Formula	System	Method	Remark	Core-level I 3d5/2 binding-energy shift (relative to I bonded to C in gaseous EtI, after adding the adsorbate-free surface's work function) [eV]
Mo(110)-(2×1)-O (θ = 1/2, 3-fold hollow sites)	I atom (bonded to C, and to 2 Mo of the surface) of intact adsorbed EtI, surface coverage 0.89 nm⁻²	PBEsol ΔSCF on r²SCAN+rVV10 geometries	not checked against measurements	-0.73